Computed values

Compound, Space group, Functional, Aggregate shear-wave velocity VS [km/s], Elastic Debye temperature θD [K]
LaPd2Rh2Hg, Imm2, MACE-MPA-0 (machine-learned potential), 1.747, 220.0
Co3CuAl, P2/m, PET-OMat-S (machine-learned potential), 3.011, 442.3